[r²SCAN] CrNiAs [P-62m], no spin: E_form = 0.00 eV per atom
[r²SCAN] NaUOsO6 [P21, no. 4]: energy relative to the most stable decomposition products = 44 meV per atom
[r²SCAN] GaAlO3 [R32, no. 155]: ρ_calc = 5.30 g/cm³, energy relative to the most stable decomposition products = 20 meV per atom, cohesive energy = 5.67 eV per atom
[the filling of voids (a learned potential's choice of filling)] Pr2BeSb4 [P-4m2, no. 115]: lithium uptake in atoms per formula unit = 1
[r²SCAN] PuCoGa5 [P4/mmm, no. 123]: cell volume per atom = 17.1 Å³ per atom
[r2SCAN+rVV10] NaLaS2 [P-3m1, no. 164]: net magnetic moment μ = 0.00 Bohr magnetons per atom
[r²SCAN] Rb2NaCrS4 [Fddd, no. 70]: ρ_calc = 2.55 g/cm³, energy relative to the most stable decomposition products = 87 meV per atom, cohesive energy = 3.33 eV per atom
[r2SCAN+rVV10] Rb2WO4 [C2/m, no. 12]: ρ_calc = 5.03 g/cm³, energy relative to the most stable decomposition products = -102 meV per atom, cohesive energy = 5.45 eV per atom